Computed values

transition-state theory on rev-vdW-DF2//r²SCAN+rVV10 (no better than guessing on published processes) run on uncovered Mo(110) compared with an OH/H2O (3:1)-terminated GaN(0001) surface, one group per top Ga atom, initial uptake of MoF6 with no inhibitor, 10 Pa precursor partial pressure (remark: this method missed its lab check on sticking probabilities; first steps on ideal surfaces, not a film's selectivity; the slab has a lower form; this approach missed its lab check on selectivity; uptake on GaN may be too high; uptake on Mo(110) may be too high) finished: log10[uptake rate on Mo(110) / uptake rate on GaN] at 250 °C = 0.0, log10[uptake rate on Mo(110) / uptake rate on GaN] at 400 °C = 0.1, log10[uptake rate on Mo(110) / uptake rate on GaN] at 550 °C = 0.6